First-principles data

According to DD-r²SCAN, a magnesium–carbon defect pair (Mg_Si–C_N) in beta-Si3N4 (energetically preferred configuration in each charge state) (remark: the pair may not be bound; the supercell may bias an open shell's anisotropy; not checked against measurements) has a slope of the formation energy with tensile biaxial strain in the (001) plane (charge -2, Fermi level at the valence band top) of -270 meV/%, a slope of the formation energy with tensile strain under uniaxial stress along [100] (charge -2, Fermi level at the valence band top, minimum over orientations) of -119 meV/% and a slope of the formation energy with tensile strain under uniaxial stress along [100] (charge -2, Fermi level at the valence band top, maximum over orientations) of -38 meV/%.
At the DD-r²SCAN level, a titanium–strontium defect pair (Ti_Hf–Sr_Hf) in ferroelectric orthorhombic HfO2 (energetically preferred configuration in each charge state) (remark: the pair may not be bound; the supercell may bias an open shell's anisotropy; not checked against measurements) shows a slope of the formation energy with tensile biaxial strain in the (001) plane (charge -4, Fermi level at the valence band top) of -350 meV/% and a slope of the formation energy with tensile strain under uniaxial stress along [100] (charge -4, Fermi level at the valence band top) of -26 meV/%.
At the HSE level, Mg on Al's site next to Zn on Al's site in α-Al2O3 in R-3c (in its lowest form at each charge) (remark: the supercell may bias an open shell's anisotropy; not checked against measurements) shows a slope of the formation energy with tensile biaxial strain in the (001) plane (charge 0) of -226 meV/%, a slope of the formation energy with tensile strain under uniaxial stress along [100] (charge 0, minimum over orientations) of -95 meV/% and a slope of the formation energy with tensile strain under uniaxial stress along [100] (charge 0, maximum over orientations) of -51 meV/%.
According to DD-r²SCAN, yttrium-site vanadium in C-type Y2O3 (energetically preferred configuration in each charge state) (remark: the supercell may bias an open shell's anisotropy; not checked against measurements) has a slope of the formation energy with tensile biaxial strain in the (001) plane (charge -1, Fermi level at the valence band top) of 46 meV/%, a slope of the formation energy with tensile strain under uniaxial stress along [110] (charge -1, Fermi level at the valence band top, minimum over orientations) of 6 meV/% and a slope of the formation energy with tensile strain under uniaxial stress along [110] (charge -1, Fermi level at the valence band top, maximum over orientations) of 31 meV/%.
At the DD-r²SCAN level, a zinc–chlorine defect pair (Zn_Ga–Cl_O) in β-Ga2O3 in C2/m (energetically preferred configuration in each charge state) (remark: the supercell may bias an open shell's anisotropy; not checked against measurements) shows a slope of the formation energy with tensile biaxial strain in the (001) plane (charge +1, Fermi level at the valence band top) of -221 meV/% and a slope of the formation energy with tensile strain under uniaxial stress along [100] (charge +1, Fermi level at the valence band top) of -59 meV/%.
At the HSEsol level, tin-site scandium (Sc_Sn) in cassiterite (SnO2) (energetically preferred configuration in each charge state) (remark: the supercell may bias an open shell's anisotropy; not checked against measurements) shows a slope of the formation energy with tensile biaxial strain in the (001) plane (charge 0) of -52 meV/% and a slope of the formation energy with tensile strain under uniaxial stress along [100] (charge 0) of -10 meV/%.
According to HSE, N on O's site next to Ti on In's site in bixbyite In2O3 in Ia-3 (in its lowest form at each charge) (remark: the supercell may bias an open shell's anisotropy; not checked against measurements) has a slope of the formation energy with tensile biaxial strain in the (001) plane (charge +3, Fermi level at the valence band top, minimum over orientations) of -84 meV/%, a slope of the formation energy with tensile biaxial strain in the (001) plane (charge +3, Fermi level at the valence band top, maximum over orientations) of 25 meV/%, a slope of the formation energy with tensile strain under uniaxial stress along [110] (charge +3, Fermi level at the valence band top, minimum over orientations) of -34 meV/% and a slope of the formation energy with tensile strain under uniaxial stress along [110] (charge +3, Fermi level at the valence band top, maximum over orientations) of 21 meV/%.
According to r²SCAN, an yttrium–titanium defect pair (Y_Zr–Ti_Zr) in monoclinic ZrO2 (energetically preferred configuration in each charge state) (remark: the pair may not be bound; the supercell may bias an open shell's anisotropy; not checked against measurements) has a slope of the formation energy with tensile biaxial strain in the (001) plane (charge -2, Fermi level at the valence band top) of -112 meV/% and a slope of the formation energy with tensile strain under uniaxial stress along [100] (charge -2, Fermi level at the valence band top) of -97 meV/%.